manganese monosulfide (space group Fm-3m), neutral Mn monovacancy (V$_{Mn}$), 32-site supercell, μ_S at the S-rich limit by PET-OMat-S (machine-learned potential) -> E$_{form}$ -1.1 eV
NaHFCl (space group R3m), (11-20)-oriented surface, 6.1 Å thick film by DFT-PBE -> E$_{surf}$ 0.1 J/m2
HgCd$_{2}$S$_{2}$Se (space group P3m1), In on the Cd site (In$_{Cd}$) (next to 1 S and 3 Se), sublattice concentration 1/8 by DFT-PBEsol -> lattice constant a 4.209 Å, unit-cell edge length c 10.31 Å, average bond length at the dopant site (4 nearest neighbors) 2.586 Å, volumetric strain based on volume per atom 1.342 %
PtPdTe$_{4}$ (space group P-3m1), S on the Te site (S$_{Te}$) (next to 3 Pt), sublattice concentration 1/16 by DFT-PBEsol -> electronic density of states near the Fermi level (within about 0.4 eV) 0.435 states/eV per atom
InAl2P3 (space group Imm2), (010) surface, 11.9 Å film by PBE+D3(BJ) (remark: doubtful: it includes the strain energy of another functional's geometry) -> E$_{surf}$ 1.2 J/m2
scandium niobate (space group Pmn2$_{1}$), (100)-oriented surface, 6.8 Å thick film by DFT-PBE -> valence band maximum below the vacuum level 6.1 eV
FeB-type HfSi (space group Pnma) by DFT-PBEsol -> electronic density of states near the Fermi level (within about 0.2 eV) 0.217 states/eV per atom
cadmium(II) chloride (space group R-3m) by PBEsol+D3(BJ) -> E$_{f}$ -1.2 eV per atom [experiment: formation enthalpy = -391.5 kJ/mol (C19, 298.15 K)]